Relaxed structures from a DFT study of these cases:
- interstitial I in IrAl (Pm-3m)
- a neutral Al vacancy in IrAl (Pm-3m)
- I trapped at a vacancy of Al in IrAl (Pm-3m)
- a neutral Ir vacancy in IrAl (Pm-3m)
- I trapped at a vacancy of Ir in IrAl (Pm-3m)
- I migration by the interstitial mechanism in IrAl (Pm-3m)

They can include metastable forms, forms that only their symmetry keeps from distorting, and reference structures, such as a clean host or a free molecule. Many lattices were held, and may come from another functional. Learned potentials proposed many of the starting structures, and made any amorphous part.

A supercell (54 Al, 1 I and 54 Ir atoms), relaxed in r2SCAN:
109
Lattice="8.9813 0 8.9813 0 8.9813 8.9813 -8.9813 0 8.9813" pbc="T T T"
Al -1.559 1.498 4.503
Al 1.425 1.501 5.26
Ir -3.026 0.004 6.002
Ir -0.094 3.077 6.038
Al -4.498 1.497 7.498
Al -1.511 1.497 7.5
Al 4.483 1.497 7.47
Al -1.511 4.508 7.528
Al 1.497 4.494 7.484
Al 1.5 1.497 7.674
Ir -2.976 0.002 8.985
Ir 5.956 0.004 8.967
Ir -2.976 2.993 8.986
Ir -0.007 3.001 9.001
Ir 2.992 3 8.99
Ir 5.955 2.991 8.966
Ir 0.007 5.979 8.985
Ir 2.987 5.968 8.976
Al -7.557 1.501 9.709
Al -4.392 4.593 10.407
Al -1.483 1.497 10.496
Al 1.492 1.498 10.499
Al 4.457 1.497 10.476
Al 7.422 1.498 10.465
Al -1.479 4.496 10.486
Al 1.494 4.481 10.488
Al 4.473 4.468 10.483
Al -1.553 7.449 10.46
Al 1.492 7.493 10.537
Al -4.471 1.497 10.555
Ir 0.024 0.007 11.975
Ir 2.963 0.029 11.975
Ir 5.875 0.013 11.975
I -7.231 1.487 11.975
Ir -2.881 3.017 11.975
Ir 0.023 2.988 11.975
Ir 2.964 2.965 11.975
Ir 5.878 2.982 11.975
Ir 8.689 3.114 11.974
Ir -5.671 3.379 11.975
Ir -0.003 5.949 11.975
Ir 3 5.861 11.975
Ir -2.987 6.013 11.975
Ir 5.996 5.962 11.975
Ir 3.322 8.594 11.975
Ir -0.298 8.862 11.975
Al -4.471 1.497 13.395
Al -7.491 4.484 13.416
Al 1.492 7.493 13.413
Al -1.483 1.497 13.454
Al 1.492 1.498 13.45
Al 4.457 1.498 13.473
Al -1.479 4.496 13.463
Al 1.494 4.481 13.461
Al 4.473 4.468 13.467
Al 7.43 4.527 13.488
Al -4.392 4.593 13.542
Al -1.553 7.449 13.489
Al 4.591 7.381 13.546
Al -4.509 7.508 13.466
Ir -0.007 3.001 14.948
Ir -2.975 0.002 14.965
Ir -2.976 2.993 14.964
Ir 2.992 3 14.96
Ir 5.956 2.991 14.983
Ir -5.914 3.067 14.987
Ir -5.994 6.009 14.973
Ir -2.983 6.01 14.986
Ir 0.007 5.979 14.965
Ir 2.987 5.967 14.973
Ir 5.999 5.966 14.987
Ir -0.093 8.9 15.018
Ir 3.066 8.909 14.987
Al 1.5 1.497 16.276
Al -1.511 1.497 16.449
Al -1.511 4.508 16.422
Al 4.496 4.506 16.448
Al -4.485 7.47 16.448
Al 7.47 7.468 16.424
Al -4.485 4.506 16.483
Al 1.497 4.494 16.466
Al -7.484 7.482 16.466
Al -1.511 7.468 16.507
Al 1.497 7.482 16.465
Al 4.496 7.47 16.483
Ir -0.094 3.077 17.911
Ir 3.067 3.067 17.944
Ir -2.982 5.966 17.944
Ir 5.998 6.01 17.945
Ir -5.915 8.91 17.944
Ir 8.889 8.901 17.913
Ir 0.007 5.997 17.965
Ir 2.987 6.008 17.958
Ir -0.007 8.975 17.982
Ir 2.992 8.976 17.972
Al -1.552 4.527 19.442
Al -4.39 7.381 19.384
Al 1.49 4.484 19.515
Al -1.478 7.48 19.467
Al 1.494 7.495 19.469
Al 4.473 7.508 19.464
Ir -0.003 6.028 20.956
Ir 2.999 6.113 20.956
Ir -2.878 8.959 20.956
Al -1.478 7.48 22.445
Al 1.494 7.495 22.443
Ir 0.007 5.998 23.947
Ir -0.007 8.975 23.93
Ir 2.992 8.976 23.941

A supercell (53 Al, 1 I and 54 Ir atoms), relaxed in r2SCAN:
108
Lattice="8.9813 0 8.9813 0 8.9813 8.9813 -8.9813 0 8.9813" pbc="T T T"
Al -1.513 1.497 4.491
I 1.498 1.497 4.491
Ir -3.001 0 5.987
Ir -0.038 3.03 6.127
Ir 3.032 3.029 6.128
Al -4.489 1.497 7.465
Al -1.516 1.497 7.526
Al 4.51 1.497 7.526
Al -1.51 4.504 7.5
Al 1.497 4.508 7.525
Al 1.497 1.497 7.592
Ir -2.994 2.999 8.982
Ir -0.006 3 9.045
Ir 3 3 9.046
Ir -2.994 5.988 8.982
Ir -0.005 5.988 8.982
Al -7.485 1.497 10.372
Al -4.472 1.497 10.437
Al 7.466 1.497 10.438
Al 1.497 7.467 10.438
Al -1.499 1.497 10.498
Al 1.497 1.497 10.512
Al 4.493 1.497 10.498
Al -4.477 4.504 10.463
Al -1.499 4.494 10.495
Al 1.497 4.494 10.498
Al 4.493 4.494 10.495
Al -1.51 7.471 10.463
Ir -5.949 3.029 11.835
Ir -0.037 8.945 11.835
Ir -2.987 0.001 11.977
Ir 0 0 11.992
Ir 2.993 0 11.992
Ir 5.98 0 11.977
Ir -2.986 2.993 11.976
Ir 0 2.994 11.992
Ir 2.993 2.994 11.992
Ir 5.98 2.994 11.977
Ir -2.994 5.988 11.983
Ir 0.001 5.982 11.977
Ir 2.993 5.982 11.977
Ir 5.987 5.988 11.983
Al -4.474 1.497 13.472
Al -1.498 1.497 13.472
Al 1.497 1.497 13.472
Al 4.492 1.497 13.472
Al -7.484 4.505 13.472
Al -4.517 4.464 13.472
Al -1.497 4.492 13.472
Al 1.497 4.493 13.473
Al 4.491 4.492 13.473
Al 7.51 4.465 13.472
Al -4.49 7.484 13.473
Al -1.47 7.511 13.473
Al 1.497 7.471 13.473
Al 4.464 7.512 13.473
Ir -2.987 0 14.968
Ir 0 0 14.952
Ir 2.993 0 14.952
Ir -2.986 2.993 14.968
Ir 0 2.994 14.953
Ir 2.993 2.994 14.952
Ir 5.98 2.994 14.968
Ir -5.988 5.994 14.968
Ir -2.994 5.988 14.962
Ir 0 5.981 14.968
Ir 2.993 5.982 14.968
Ir 5.987 5.988 14.962
Ir -0.037 8.946 15.11
Ir 3.031 8.947 15.111
Al -1.499 1.497 16.447
Al 1.497 1.497 16.433
Al 1.497 4.494 16.447
Al -7.484 7.482 16.447
Al -4.477 4.504 16.482
Al -1.5 4.494 16.45
Al 4.493 4.494 16.45
Al -4.488 7.481 16.45
Al -1.51 7.471 16.482
Al 1.497 7.467 16.507
Al 4.504 7.471 16.483
Al 7.482 7.482 16.45
Ir -0.006 3 17.9
Ir 3 3 17.899
Ir -5.982 8.975 17.899
Ir -2.994 2.999 17.963
Ir -5.983 5.988 17.963
Ir -2.994 5.988 17.963
Ir -0.005 5.988 17.963
Ir 2.998 5.988 17.963
Ir -2.994 8.977 17.963
Ir -0.006 8.975 18.027
Ir 3 8.975 18.027
Ir 5.988 8.977 17.963
Al -1.511 4.504 19.444
Al 1.497 4.508 19.42
Al -4.477 7.471 19.444
Al -1.5 7.482 19.476
Al 1.497 7.482 19.48
Al 4.493 7.481 19.476
Ir -0.038 3.03 20.818
Ir -5.95 8.947 20.816
Ir 0 5.994 20.958
Ir 2.993 5.994 20.958
Al -1.498 7.484 22.454
Al 1.497 7.483 22.454
Ir 0.001 5.994 23.949
Ir -0.006 8.976 26.881

A supercell (54 Al, 1 I and 53 Ir atoms), relaxed in r2SCAN:
108
Lattice="8.9813 0 8.9813 0 8.9813 8.9813 -8.9813 0 8.9813" pbc="T T T"
Ir -3.004 0 3.005
Ir 0.001 0.003 3.01
Ir 3.005 0 3.003
Al -1.49 1.491 4.501
Al 1.491 1.491 4.501
Ir -5.976 0 5.978
Ir -2.99 0 5.991
Ir 0.001 0 6.011
Ir 2.991 0 5.99
Ir 5.978 0 5.978
Ir -2.988 2.99 5.992
Ir 0.001 2.991 5.99
Ir 2.99 2.99 5.992
Ir 0 5.979 5.978
Al -4.477 1.491 7.49
Al -1.491 1.492 7.488
Al 1.492 1.492 7.488
Al 4.478 1.491 7.49
Al -1.49 4.479 7.491
Al 1.491 4.479 7.49
Ir -5.961 0.001 8.981
Ir -2.966 0 8.982
Ir 0 -0.001 8.982
Ir 2.966 0 8.982
Ir 5.962 0.001 8.982
Ir -5.977 3.004 8.982
Ir -2.991 2.992 8.982
Ir 0 2.965 8.982
Ir 2.992 2.992 8.982
Ir 5.979 3.004 8.982
Ir -3.003 5.979 8.982
Ir 0.002 5.961 8.98
Al -4.478 1.491 10.473
Al -1.491 1.492 10.476
Al 1.492 1.492 10.476
Al 4.478 1.491 10.474
Al -4.489 4.492 10.474
Al -1.489 4.48 10.472
Al 1.491 4.479 10.473
Al 4.491 4.491 10.475
Al -7.396 1.583 10.566
Al 7.398 1.583 10.565
Al -1.58 7.401 10.562
Al 1.582 7.399 10.561
Ir -2.99 0 11.973
Ir 0 0 11.954
Ir 2.991 0 11.974
Ir -8.98 3.005 11.985
Ir -5.962 3.019 12
Ir -2.989 2.991 11.971
Ir 0 2.991 11.973
Ir 2.99 2.991 11.971
Ir 5.964 3.019 11.999
Ir -3.016 5.965 11.998
Ir 0.001 5.979 11.985
Ir 3.018 5.965 11.998
Al -4.49 1.492 13.472
Al -1.49 1.491 13.463
Al 1.492 1.492 13.463
Al 4.491 1.492 13.472
Al -7.489 4.491 13.473
Al -4.489 4.492 13.472
Al -1.491 4.492 13.472
Al 1.492 4.492 13.472
Al 4.491 4.492 13.472
Al 7.491 4.491 13.473
Al -4.49 7.49 13.472
Al -1.489 7.492 13.481
Al 1.49 7.491 13.481
Al 4.491 7.49 13.472
Ir -3.019 3.02 14.945
Ir 3.021 3.02 14.944
Ir -5.963 5.964 14.945
Ir 5.964 5.964 14.945
Ir 0.002 0.003 14.955
Ir 0 3.005 14.959
Ir -2.989 5.992 14.973
Ir 0.001 5.991 14.972
Ir 2.991 5.993 14.973
Al -1.587 1.586 16.379
Al 1.589 1.587 16.377
Al -7.397 7.397 16.382
Al 7.398 7.398 16.382
Al -4.49 4.491 16.471
Al -1.49 4.503 16.471
Al 1.492 4.503 16.471
Al 4.492 4.492 16.47
Al -4.478 7.491 16.471
Al -1.491 7.489 16.469
Al 1.492 7.489 16.469
Al 4.479 7.491 16.472
I 0.001 0.008 17.956
Ir 0.002 3.019 17.963
Ir -5.976 5.979 17.963
Ir -2.99 5.99 17.963
Ir 0 6.014 17.964
Ir 2.991 5.99 17.963
Al -1.49 4.502 19.455
Al 1.492 4.503 19.455
Al -4.478 7.491 19.455
Al -1.491 7.489 19.457
Al 1.492 7.49 19.458
Al 4.479 7.491 19.455
Ir -2.989 5.992 20.953
Ir 0.001 5.991 20.955
Ir 2.991 5.992 20.953
Al -1.49 7.491 22.445
Al 1.491 7.492 22.445
